Simulation summary

formula & case & theory & bond length from Ta to the ligand's O on N [Å] & r(Ta–N_amine) [Å] & shortest Ta–OH bond length [Å] & d$_{max}$(Ta–OH) [Å] & r(Ta–O$_{water}$) [Å] \\
\hline
aqueous-phase [Ta(NH$_{2}$O)(OH)$_{4}$(H$_{2}$O)] & distorted pentagonal bipyramidal, singlet, ligand bound by 1 O on N and 1 amine N; ligand, in any protonation state: hydroxylamine & B3LYP-D4/C-PCM with no outer waters & 2.052 & 2.210 & 1.957 & 2.001 & 2.329 \\